A (112)-oriented surface of AgBi3 (No. 44) was studied in r2SCAN+rVV10 (remark: perhaps lowered by a distortion), where its surface energy equals 0.49 J/m².
The (100) surface of BaRhPdInSn (P4/nmm) was studied in r²SCAN, where its surface energy equals 0.79 J/m².